Compound  Space group  Case  Method  Remark  Magnetic moment [μB/atom]  measured
TlMnF3  Pm-3m  -  LDA  -  0.0  -
Co$_{2}$Pt  Cmcm  uudd state  mBEEF  -  0.0  -
Ti2Si2O7  C2/m  +1.5% uniaxial strain along [010]  PBEsol  -  0.2  -
Ni$_{3}$Pd$_{3}$Ga$_{2}$  Pmmm  -  HSEsol  -  0.3  -
vanadium ditelluride  P6$_{3}$mc  -  r2SCAN+rVV10  -  0.4  -
MnFe$_{2}$PtNi$_{2}$  P4mm  -  SCAN+rVV10  doubtful  0.0  -
HfMn$_{2}$Hg$_{3}$  P4/mmm  -  LDA  -  0.0  -
triiron nitride  P6$_{3}$22  -  LDA  -  1.3  saturation moment per atom = 1.51 μB (average per Fe atom)